LaNbO₄ [No. 36] by DFT-LDA → heat of formation -3.43 eV atom⁻¹
Sr₂Ag₂AsPO₈ [No. 38] by HSE → calculated E_gap 3.37 eV
LiGaH [No. 166] by WC → V/N 14.0 Å^3/atom
Zr₈Pt₂AgAu [No. 139] by r²SCAN → calculated E_gap 0.00 eV
NaFe₂IO₆ [No. 146] by HSE → heat of formation -1.19 eV atom⁻¹
HfPt2S4Se2 [P-3m1], on the lattice of HfSn2S4Se2 by HSE → calculated E_gap 1.63 eV
Ti₄NbV₃Si₄ [No. 121] by GGA-PBEsol → electronic density of states near the Fermi level (within about 0.4 eV) 0.610 states/eV per atom, elastic modulus C11 348.4 GPa, elastic modulus C12 45.97 GPa, elastic modulus C13 86.46 GPa, elastic modulus C33 365.6 GPa, elastic modulus C44 91.00 GPa
Ba2SnO4 [Pbam] by GGA-PBEsol → K0 99 GPa
Sn₄S₇Te [No. 6] by HSE06+D3(BJ) → calculated minimum direct band gap 0.559 eV, directional harmonic mean hole mass ⟨1/mh*⟩⁻¹ 0.328 m_0
CaRuIrSi2 [I-4m2] by HSE → electronic density of states near the Fermi level (within about 0.2 eV) 0.366 states/eV per atom
Sr₂SeS₅ [No. 1] by GGA-PBEsol → directional harmonic mean hole mass ⟨1/mh*⟩⁻¹ 0.529 m_0, shear modulus (VRH average) 13.07 GPa, isotropic Young's modulus in the Voigt–Reuss–Hill (VRH) scheme 34.96 GPa, highest zone-center phonon frequency of the computed cell 463.2 cm^-1, energy of mixing ΔE_mix (reference states: SrSe₃ and SrS₃, both in space group Pc) -2.612 meV atom⁻¹, Poisson's ratio (Voigt–Reuss–Hill average) 0.337
Bi2Te2SeS [P-1] by r²SCAN → shear modulus (VRH average) 10.34 GPa, isotropic Young's modulus in the Voigt–Reuss–Hill (VRH) scheme 27.27 GPa, Poisson's ratio (Voigt–Reuss–Hill average) 0.318, longitudinal wave velocity of the polycrystalline aggregate 2.395 km/s, transverse sound velocity vt of the polycrystalline aggregate 1.237 km/s
Mn₃N [No. 187] by PBEsol+DMFT → calculated E_gap 0.00 eV
BaCdGa₂Al [No. 119] by PET-MAD-S 1.6 (machine-learned potential) → lowest q = 0 optical phonon frequency ν_opt (minus sign if imaginary) 65.34 cm^-1
PtPN [P213] by MS-PBEl → V/N 12.2 Å^3/atom
Ba₂CuO₃ [No. 71] by MACE-MPA-0 (machine-learned potential) → highest zone-center phonon frequency of the computed cell 441.0 cm^-1
Ca₂ScTaO₆ [No. 87] by BEEF-vdW (remark: doubtful) → directional harmonic mean hole mass ⟨1/mh*⟩⁻¹ 0.850 m_0
NbV₃Ni₈ [No. 71] by GGA-PBEsol → electronic density of states near the Fermi level (within about 0.4 eV) 0.762 states/eV per atom
NiCu₄ [No. 87] by RPA@r2SCAN → heat of formation 0.01 eV atom⁻¹
Si5C2Ge3 [Cm] by GGA-PBEsol (remark: without LO-TO splitting) → highest-frequency Γ mode without LO–TO splitting 742 cm^-1
CSe [No. 62] by HSE06+D3 (remark: without LO-TO splitting) → highest-frequency Γ mode without LO–TO splitting 1102 cm^-1
SrO₂ [No. 71], at 7.5 GPa by DD-r2SCANH → calculated E_gap 6.09 eV
AgAlS₂ [No. 156], +1.12% shear strain between [0001] and [11-20] by GGA-PBEsol → calculated E_gap 1.76 eV; vs experiment: unstrained AgAlS2 (chalcopyrite, I-42d): band gap 3.13 eV
fluorite-type PtAl₂, -1.2% uniaxial strain along [001] by DFT-LDA (remark: without LO-TO splitting) → highest-frequency Γ mode without LO–TO splitting 314 cm^-1
In₃GaN₄ [No. 121] by HSE → calculated E_gap 0.94 eV
SnSiC [No. 164] by r²SCAN → K0 101 GPa
HfScZn2 [Fm-3m] by r²SCAN → electronic density of states near the Fermi level (within about 0.2 eV) 0.806 states/eV per atom, mean carrier speed at the Fermi energy 2.726 10⁵ m/s, direction-averaged Drude plasma frequency 3.360 eV, ⟨ρλ⟩ (orientational average) 15.32 10⁻¹⁶ Ω m²
SrCa₃Te₂S₂ [No. 65], +1.5% biaxial strain in the (001) plane by mBJ → calculated E_gap 2.48 eV
SnSTe [No. 12], -1.6% biaxial strain in the (100) plane by rVV10 → lowest q = 0 optical phonon frequency ν_opt (minus sign if imaginary) 49.96 cm^-1
In₂AsSb [No. 160] by HSE → V/N 31.7 Å^3/atom
AuPbSb [No. 216] by HSE → K0 67 GPa
TaAlSn [No. 74] by r2SCAN-L (remark: doubtful: the cell and its end members may not have kept one structure) → energy of mixing ΔE_mix (reference states: TaSn₂ and TaAl₂, both in space group I4/mcm) 43.58 meV atom⁻¹